Relaxed structures from a DFT study of pyridine adsorbed on bare NiO(100)

They can include metastable forms and reference structures, such as a clean host or a free molecule. Learned potentials proposed many of the starting structures, and made any amorphous part.

A slab (C5H5NNi48O48), relaxed in r2SCAN+rVV10 with the first 32 atoms held:
107
Lattice="11.7369 0 0 0 11.7369 0 0 0 25" pbc="T T F"
O 1.479 1.464 5
O 4.413 1.464 5
O 7.348 1.464 5
O 10.282 1.464 5
Ni 0.016 2.931 5.016
Ni 2.951 2.931 5.016
Ni 5.885 2.931 5.016
Ni 8.819 2.931 5.016
O 1.479 4.398 5
O 4.413 4.398 5
O 7.348 4.398 5
O 10.282 4.398 5
Ni 0.016 5.865 5.016
Ni 2.951 5.865 5.016
Ni 5.885 5.865 5.016
Ni 8.819 5.865 5.016
O 1.479 7.332 5
O 4.413 7.332 5
O 7.348 7.332 5
O 10.282 7.332 5
Ni 0.016 8.799 5.016
Ni 2.951 8.799 5.016
Ni 5.885 8.799 5.016
Ni 8.819 8.799 5.016
O 1.479 10.266 5
O 4.413 10.266 5
O 7.348 10.266 5
O 10.282 10.266 5
Ni 0.016 11.733 5.016
Ni 2.951 11.733 5.016
Ni 5.885 11.733 5.016
Ni 8.819 11.733 5.016
Ni 1.457 1.47 7.064
Ni 4.397 1.463 7.057
Ni 7.332 1.464 7.058
Ni 10.272 1.47 7.061
O 2.934 2.931 7.057
O 5.865 2.931 7.058
O 8.794 2.93 7.057
O 11.73 2.931 7.09
Ni 1.456 4.392 7.063
Ni 4.397 4.398 7.057
Ni 7.332 4.399 7.057
Ni 10.272 4.393 7.061
O 2.933 5.867 7.054
O 5.864 5.865 7.059
O 8.796 5.869 7.055
O 11.735 5.87 7.056
Ni 1.464 7.332 7.058
Ni 4.399 7.333 7.057
Ni 7.331 7.333 7.058
Ni 10.265 7.332 7.057
O 2.931 8.799 7.059
O 5.865 8.799 7.059
O 8.799 8.8 7.059
O 11.733 8.799 7.058
Ni 1.464 10.267 7.057
Ni 4.398 10.266 7.058
Ni 7.331 10.266 7.057
Ni 10.266 10.267 7.058
O 2.934 11.731 7.055
O 5.865 11.733 7.059
O 8.796 11.73 7.053
O 11.733 11.729 7.056
O 1.472 1.438 9.107
O 10.225 1.437 9.106
O 4.387 1.465 9.119
O 7.314 1.465 9.121
Ni 2.913 2.925 9.091
Ni 5.846 2.931 9.099
Ni 8.78 2.936 9.091
O 1.474 4.424 9.107
O 4.385 4.397 9.122
O 7.312 4.397 9.119
O 10.226 4.425 9.104
Ni 2.918 5.872 9.089
Ni 5.846 5.865 9.1
Ni 8.776 5.868 9.097
Ni 11.705 5.868 9.089
O 1.447 7.334 9.123
O 4.384 7.334 9.121
O 7.314 7.335 9.121
O 10.251 7.338 9.119
Ni 2.911 8.8 9.1
Ni 5.845 8.799 9.101
Ni 8.779 8.799 9.1
Ni 11.713 8.799 9.099
O 1.447 10.261 9.119
O 4.384 10.264 9.121
O 7.315 10.265 9.121
O 10.252 10.264 9.123
Ni 2.914 11.73 9.096
Ni 5.844 11.734 9.099
Ni 8.771 11.728 9.089
Ni 11.72 11.73 9.09
Ni 11.719 2.931 9.253
N 11.718 2.933 11.287
H 10.376 1.386 11.363
H 1.322 4.482 11.362
C 10.969 2.06 11.973
C 0.733 3.805 11.972
C 10.944 2.026 13.358
C 0.762 3.836 13.357
H 10.32 1.3 13.864
H 1.386 4.562 13.862
C 11.722 2.93 14.066
H 11.724 2.93 15.149

A slab (C5H5NNi48O48), relaxed in r2SCAN+rVV10 with the first 32 atoms held:
107
Lattice="11.7369 0 0 0 11.7369 0 0 0 25" pbc="T T F"
O 1.479 1.464 5
O 4.413 1.464 5
O 7.348 1.464 5
O 10.282 1.464 5
Ni 0.016 2.931 5.016
Ni 2.951 2.931 5.016
Ni 5.885 2.931 5.016
Ni 8.819 2.931 5.016
O 1.479 4.398 5
O 4.413 4.398 5
O 7.348 4.398 5
O 10.282 4.398 5
Ni 0.016 5.865 5.016
Ni 2.951 5.865 5.016
Ni 5.885 5.865 5.016
Ni 8.819 5.865 5.016
O 1.479 7.332 5
O 4.413 7.332 5
O 7.348 7.332 5
O 10.282 7.332 5
Ni 0.016 8.799 5.016
Ni 2.951 8.799 5.016
Ni 5.885 8.799 5.016
Ni 8.819 8.799 5.016
O 1.479 10.266 5
O 4.413 10.266 5
O 7.348 10.266 5
O 10.282 10.266 5
Ni 0.016 11.733 5.016
Ni 2.951 11.733 5.016
Ni 5.885 11.733 5.016
Ni 8.819 11.733 5.016
O 5.861 0 7.055
O 8.8 0.001 7.056
Ni 1.464 1.464 7.057
Ni 4.397 1.464 7.058
Ni 7.331 1.463 7.057
Ni 10.267 1.463 7.058
O 2.931 2.931 7.059
O 5.865 2.932 7.059
O 8.8 2.931 7.058
O 11.734 2.93 7.059
Ni 1.464 4.397 7.058
Ni 4.397 4.397 7.057
Ni 7.332 4.398 7.058
Ni 10.267 4.398 7.057
O 0 5.862 7.056
O 2.932 5.864 7.059
O 5.863 5.862 7.053
O 8.799 5.86 7.057
Ni 1.463 7.331 7.057
Ni 4.399 7.332 7.058
Ni 7.339 7.338 7.062
Ni 10.26 7.338 7.064
O 0 8.8 7.057
O 2.931 8.799 7.058
O 5.86 8.798 7.056
O 8.796 8.799 7.09
Ni 1.463 10.266 7.057
Ni 4.398 10.267 7.057
Ni 7.338 10.261 7.061
Ni 10.259 10.26 7.063
O -0.001 11.735 7.054
O 2.93 11.734 7.059
Ni 5.842 -0.001 9.097
Ni 8.772 -0.001 9.09
Ni 11.721 0.004 9.089
O 1.45 1.465 9.121
O 4.38 1.466 9.121
O 7.317 1.468 9.119
O 10.25 1.465 9.122
Ni 2.911 2.93 9.101
Ni 5.845 2.93 9.1
Ni 8.78 2.93 9.099
Ni 11.714 2.931 9.1
O 1.45 4.396 9.121
O 4.381 4.396 9.121
O 7.318 4.395 9.122
O 10.25 4.393 9.119
Ni 2.91 5.865 9.1
Ni 5.838 5.858 9.089
Ni 8.786 5.861 9.091
Ni 11.717 5.861 9.097
O 1.453 7.333 9.119
O 4.38 7.334 9.122
O 7.291 7.305 9.106
O 10.276 7.307 9.108
Ni 2.912 8.799 9.099
Ni 5.845 8.805 9.09
Ni 11.717 8.793 9.091
O 1.451 10.265 9.122
O 4.378 10.265 9.119
O 7.292 10.292 9.105
O 10.277 10.292 9.108
Ni 2.912 11.733 9.1
Ni 8.785 8.799 9.255
N 8.78 8.801 11.289
H 7.342 7.343 11.362
H 10.218 10.259 11.367
C 7.97 7.982 11.973
C 9.585 9.621 11.976
C 7.936 7.954 13.358
C 9.611 9.654 13.361
H 7.263 7.273 13.863
H 10.281 10.336 13.868
C 8.771 8.805 14.068
H 8.768 8.806 15.152

A slab (C5H5NNi48O48), relaxed in r2SCAN+rVV10 with the first 32 atoms held:
107
Lattice="11.7369 0 0 0 11.7369 0 0 0 25" pbc="T T F"
O 1.479 1.464 5
O 4.413 1.464 5
O 7.348 1.464 5
O 10.282 1.464 5
Ni 0.016 2.931 5.016
Ni 2.951 2.931 5.016
Ni 5.885 2.931 5.016
Ni 8.819 2.931 5.016
O 1.479 4.398 5
O 4.413 4.398 5
O 7.348 4.398 5
O 10.282 4.398 5
Ni 0.016 5.865 5.016
Ni 2.951 5.865 5.016
Ni 5.885 5.865 5.016
Ni 8.819 5.865 5.016
O 1.479 7.332 5
O 4.413 7.332 5
O 7.348 7.332 5
O 10.282 7.332 5
Ni 0.016 8.799 5.016
Ni 2.951 8.799 5.016
Ni 5.885 8.799 5.016
Ni 8.819 8.799 5.016
O 1.479 10.266 5
O 4.413 10.266 5
O 7.348 10.266 5
O 10.282 10.266 5
Ni 0.016 11.733 5.016
Ni 2.951 11.733 5.016
Ni 5.885 11.733 5.016
Ni 8.819 11.733 5.016
Ni 1.456 1.47 7.063
Ni 4.397 1.464 7.057
Ni 7.332 1.463 7.057
Ni 10.272 1.469 7.061
O 2.935 2.93 7.057
O 5.865 2.931 7.058
O 8.794 2.932 7.056
O 11.73 2.931 7.09
Ni 1.457 4.392 7.064
Ni 4.397 4.399 7.057
Ni 7.333 4.398 7.058
Ni 10.273 4.392 7.061
O 2.934 5.868 7.056
O 5.866 5.865 7.059
O 8.796 5.868 7.053
O 11.733 5.87 7.057
Ni 1.464 7.332 7.057
Ni 4.398 7.332 7.058
Ni 7.331 7.333 7.057
Ni 10.266 7.332 7.058
O 2.931 8.8 7.059
O 5.865 8.799 7.059
O 8.799 8.799 7.059
O 11.734 8.799 7.058
Ni 1.464 10.267 7.058
Ni 4.398 10.266 7.057
Ni 7.332 10.266 7.058
Ni 10.265 10.267 7.057
O 2.933 11.732 7.054
O 5.864 11.733 7.059
O 8.796 11.73 7.055
O 11.735 11.729 7.056
O 1.474 1.438 9.108
O 10.226 1.438 9.104
O 4.385 1.465 9.122
O 7.312 1.465 9.119
Ni 2.914 2.937 9.09
Ni 5.846 2.931 9.099
Ni 8.779 2.925 9.09
O 1.473 4.423 9.108
O 4.387 4.397 9.119
O 7.315 4.396 9.122
O 10.225 4.425 9.106
Ni 2.914 5.869 9.097
Ni 5.844 5.865 9.1
Ni 8.772 5.872 9.089
Ni 11.719 5.868 9.091
O 1.447 7.337 9.119
O 4.384 7.334 9.121
O 7.315 7.334 9.121
O 10.252 7.335 9.122
Ni 2.911 8.799 9.1
Ni 5.845 8.799 9.101
Ni 8.779 8.8 9.1
Ni 11.714 8.799 9.099
O 1.447 10.265 9.122
O 4.384 10.264 9.121
O 7.314 10.264 9.121
O 10.252 10.261 9.119
Ni 2.918 11.726 9.089
Ni 5.846 11.734 9.1
Ni 8.776 11.731 9.097
Ni 11.706 11.731 9.09
Ni 11.719 2.931 9.255
N 11.709 2.925 11.289
H 1.437 1.494 11.369
H 10.242 4.354 11.36
C 0.788 2.116 11.977
C 10.877 3.722 11.972
C 0.803 2.074 13.362
C 10.83 3.739 13.357
H 1.482 1.402 13.87
H 10.139 4.402 13.861
C 11.677 2.9 14.068
H 11.664 2.89 15.151

A slab (C5H5NNi48O48), relaxed in r2SCAN+rVV10 with the first 32 atoms held:
107
Lattice="11.7369 0 0 0 11.7369 0 0 0 25" pbc="T T F"
O 1.479 1.464 5
O 4.413 1.464 5
O 7.348 1.464 5
O 10.282 1.464 5
Ni 0.016 2.931 5.016
Ni 2.951 2.931 5.016
Ni 5.885 2.931 5.016
Ni 8.819 2.931 5.016
O 1.479 4.398 5
O 4.413 4.398 5
O 7.348 4.398 5
O 10.282 4.398 5
Ni 0.016 5.865 5.016
Ni 2.951 5.865 5.016
Ni 5.885 5.865 5.016
Ni 8.819 5.865 5.016
O 1.479 7.332 5
O 4.413 7.332 5
O 7.348 7.332 5
O 10.282 7.332 5
Ni 0.016 8.799 5.016
Ni 2.951 8.799 5.016
Ni 5.885 8.799 5.016
Ni 8.819 8.799 5.016
O 1.479 10.266 5
O 4.413 10.266 5
O 7.348 10.266 5
O 10.282 10.266 5
Ni 0.016 11.733 5.016
Ni 2.951 11.733 5.016
Ni 5.885 11.733 5.016
Ni 8.819 11.733 5.016
O 2.927 0 7.055
O 5.866 0.001 7.056
Ni 1.463 1.464 7.058
Ni 4.397 1.464 7.057
Ni 7.332 1.463 7.058
Ni 10.267 1.464 7.057
O 2.93 2.932 7.059
O 5.865 2.931 7.058
O 8.8 2.93 7.059
O 11.733 2.931 7.059
Ni 1.462 4.397 7.057
Ni 4.397 4.398 7.058
Ni 7.333 4.398 7.057
Ni 10.267 4.397 7.058
O 2.928 5.862 7.053
O 5.865 5.86 7.057
O 8.802 5.862 7.056
O 11.734 5.864 7.059
Ni 1.464 7.332 7.058
Ni 4.404 7.338 7.061
Ni 7.325 7.338 7.064
Ni 10.266 7.331 7.057
O 2.926 8.799 7.056
O 5.862 8.799 7.09
O 8.803 8.8 7.057
O 11.733 8.799 7.058
Ni 1.464 10.267 7.057
Ni 4.403 10.261 7.061
Ni 7.325 10.26 7.063
Ni 10.266 10.266 7.058
O 8.802 11.735 7.054
O 11.733 11.734 7.059
Ni 2.908 -0.001 9.097
Ni 5.837 -0.001 9.09
Ni 8.787 0.003 9.089
O 1.446 1.466 9.121
O 4.383 1.469 9.119
O 7.315 1.465 9.122
O 10.253 1.465 9.121
Ni 2.91 2.93 9.1
Ni 5.845 2.93 9.099
Ni 8.779 2.931 9.1
Ni 11.713 2.931 9.101
O 1.446 4.396 9.121
O 4.384 4.395 9.122
O 7.316 4.393 9.119
O 10.253 4.396 9.121
Ni 2.903 5.859 9.089
Ni 5.851 5.861 9.09
Ni 8.783 5.861 9.097
Ni 11.713 5.865 9.1
O 1.446 7.334 9.122
O 4.356 7.305 9.106
O 7.341 7.307 9.108
O 10.255 7.333 9.119
Ni 2.911 8.805 9.09
Ni 8.782 8.793 9.091
Ni 11.714 8.799 9.099
O 1.444 10.265 9.119
O 4.357 10.292 9.104
O 7.342 10.292 9.108
O 10.253 10.265 9.122
Ni 11.715 11.733 9.1
Ni 5.851 8.799 9.255
N 5.843 8.803 11.289
H 4.421 7.329 11.362
H 7.264 10.277 11.368
C 5.041 7.977 11.973
C 6.637 9.634 11.976
C 5.004 7.951 13.358
C 6.659 9.67 13.361
H 4.338 7.263 13.863
H 7.319 10.361 13.868
C 5.827 8.813 14.068
H 5.822 8.816 15.152

A slab (C5H5NNi48O48), relaxed in r2SCAN+rVV10 with the first 32 atoms held:
107
Lattice="11.7369 0 0 0 11.7369 0 0 0 25" pbc="T T F"
O 1.479 1.464 5
O 4.413 1.464 5
O 7.348 1.464 5
O 10.282 1.464 5
Ni 0.016 2.931 5.016
Ni 2.951 2.931 5.016
Ni 5.885 2.931 5.016
Ni 8.819 2.931 5.016
O 1.479 4.398 5
O 4.413 4.398 5
O 7.348 4.398 5
O 10.282 4.398 5
Ni 0.016 5.865 5.016
Ni 2.951 5.865 5.016
Ni 5.885 5.865 5.016
Ni 8.819 5.865 5.016
O 1.479 7.332 5
O 4.413 7.332 5
O 7.348 7.332 5
O 10.282 7.332 5
Ni 0.016 8.799 5.016
Ni 2.951 8.799 5.016
Ni 5.885 8.799 5.016
Ni 8.819 8.799 5.016
O 1.479 10.266 5
O 4.413 10.266 5
O 7.348 10.266 5
O 10.282 10.266 5
Ni 0.016 11.733 5.016
Ni 2.951 11.733 5.016
Ni 5.885 11.733 5.016
Ni 8.819 11.733 5.016
Ni 1.463 1.463 7.056
Ni 4.398 1.464 7.058
Ni 7.338 1.47 7.061
Ni 10.259 1.47 7.064
O 0 2.932 7.057
O 2.931 2.931 7.058
O 5.86 2.93 7.056
O 8.796 2.931 7.09
Ni 1.463 4.398 7.057
Ni 4.398 4.399 7.057
Ni 7.338 4.393 7.061
Ni 10.259 4.392 7.063
O -0.001 5.867 7.054
O 2.93 5.865 7.059
O 5.861 5.869 7.055
O 8.8 5.87 7.056
Ni 1.464 7.333 7.057
Ni 4.397 7.333 7.058
Ni 7.331 7.332 7.057
Ni 10.266 7.332 7.058
O 2.931 8.799 7.059
O 5.864 8.8 7.059
O 8.799 8.799 7.058
O 11.734 8.799 7.059
Ni 1.464 10.266 7.058
Ni 4.397 10.266 7.057
Ni 7.332 10.267 7.058
Ni 10.267 10.267 7.057
O -0.001 11.731 7.056
O 2.931 11.733 7.059
O 5.862 11.73 7.053
O 8.799 11.729 7.057
O 7.291 1.436 9.106
O 10.275 1.439 9.108
O 1.453 1.464 9.119
O 4.38 1.465 9.122
Ni 2.911 2.931 9.099
Ni 5.845 2.937 9.09
Ni 11.716 2.925 9.091
O 1.451 4.397 9.122
O 4.378 4.397 9.119
O 7.291 4.424 9.104
O 10.277 4.424 9.108
Ni 2.912 5.865 9.1
Ni 5.842 5.868 9.097
Ni 8.771 5.868 9.09
Ni 11.721 5.872 9.089
O 1.45 7.334 9.121
O 4.38 7.335 9.121
O 7.317 7.337 9.119
O 10.249 7.334 9.123
Ni 2.911 8.799 9.101
Ni 5.845 8.799 9.1
Ni 8.779 8.799 9.099
Ni 11.713 8.8 9.1
O 1.45 10.264 9.121
O 4.38 10.265 9.121
O 7.318 10.264 9.122
O 10.25 10.262 9.119
Ni 2.91 11.734 9.1
Ni 5.837 11.727 9.089
Ni 8.785 11.73 9.091
Ni 11.717 11.73 9.097
Ni 8.784 2.931 9.255
N 8.764 2.948 11.289
H 7.329 1.487 11.361
H 10.196 4.413 11.367
C 7.942 2.141 11.973
C 9.552 3.786 11.976
C 7.877 2.143 13.357
C 9.546 3.848 13.36
H 7.195 1.471 13.861
H 10.203 4.543 13.867
C 8.693 3.012 14.067
H 8.665 3.038 15.149
